Task: estimate the optB88-vdW//rev-vdW-DF2 result for the H-transfer step from adsorbed MoHCl<sub>4</sub> to the Mo(110) surface, MoHCl<sub>4</sub>* → MoCl<sub>4</sub>* + H* (remark: the same calculation in rev-vdW-DF2 missed its lab check; the saddle is mainly another motion than the bond's breaking).
Answer: E<sub>a</sub> from the adsorbed reactant 0.33 eV

Task: estimate the r2SCAN with semicore states result for a Ga atom (bonded to 4 O at 1.83 to 1.90 Å) in amorphous InGaZnO_x (In/Ga/Zn molar ratio 1/1/2) (melt-quench model no. 1, without defects) (remark: such values missed their lab check; a learned potential made the glass; the sign means little, as η is near 1).
Answer: ⁷¹Ga quadrupolar coupling constant C_Q 16.9 MHz

Task: estimate the HSE06 on r2SCAN geometries result for Al interstitial in amorphous SiOCN with an H content of 11% (defect charge +1, ensemble average over cells) (remark: not checked against measurements; the glass is a bond-switching model).
Answer: migration barrier over 10 Å from the lowest-energy site 3.10 eV

Task: estimate the binary-encounter-Bethe (BEB) theory on Hartree-Fock orbitals with an ωB97M-V threshold result for gaseous BCl(NEt2) (name: chloro(diethylamido)boron) (remark: not checked against measurements).
Answer: maximum total EI cross section 17.3 Å² and electron ionization (EI) cross-section peak energy 75 eV

Q: What does transition-state theory on r2SCAN+rVV10 give for tricarbonyl(trimethylenemethane)ruthenium adsorbed on a full inhibitor layer of 1,2,4-triazole (bound by triazole + OH* → C2H2N3* + H2O; 3.4 per nm²), less one molecule per cell, on a-SiO<sub>2</sub> slab with 4.1 surface OH per nm² (1.45 nm² surface unit cell) (remark: not checked against measurements; one patch of a glass that a learned potential made; the slab has a lower form; with estimated vibrations)?
A: The Arrhenius activation energy E<sub>a</sub>,des for desorption of the intact molecule, T = 250 °C is 0.55 eV, the log10 of the prefactor of molecular desorption in s⁻¹ at 250 °C is 17.6, the log10(k<sub>des</sub>/s⁻¹) for molecular desorption at 150 °C is 11.0, the log10(k<sub>des</sub>/s⁻¹) for molecular desorption at 250 °C is 12.2 and the log10(k<sub>des</sub>/s⁻¹) for molecular desorption at 350 °C is 13.1.

Task: estimate the r2SCAN-D4//ωB97X-D3(BJ) result for the gas-phase ionizing electron–Rh(NH<sub>2</sub>)(OAc)<sub>2</sub> collision yielding Rh(NH<sub>2</sub>)(OAc) + OAc⁺ + 2e (fragment ion rearranged) (remark: not checked against measurements).
Answer: thermodynamic threshold (T = 0 K) 11.27 eV

Task: estimate the r2SCAN result for NiAl(110) / cubic 3C-SiC(111) (Si-terminated) coincidence interface containing interstitial F (areal solute density 1/1.16 nm⁻², commensurate 10:14 surface cells, θ = 10.9°, ε(SiC) = 1.4%, -0.6%) (remark: not checked against measurements; an idealized interface, with no sites tried inside the SiC).
Answer: energy to move a solute from an interstitial site in bulk NiAl to the NiAl fracture surface (negative if bound) -3.86 eV

Q: What does harmonic transition-state theory on r2SCAN+rVV10//rev-vdW-DF2 give for the formation of acac_ads and H_ads from Hacac_ads on the Ru(10-11) slab (Hacac: acetylacetone (enol), acac: acetylacetonate) (remark: the same calculation in rev-vdW-DF2 missed its lab check on barriers)?
A: The base-10 logarithm of the forward reaction rate constant in s⁻¹ at 200 °C is 8.8, the base-10 logarithm of the forward reaction rate constant in s⁻¹ at 300 °C is 9.6, the base-10 logarithm of the forward reaction rate constant in s⁻¹ at 400 °C is 10.2, the log10 of the site-normalized backward rate constant in s⁻¹ at unit coverages, 300 °C is -0.2 and the log10 of the reactive uptake coefficient per gas-surface collision at T = 300 °C is 0.0.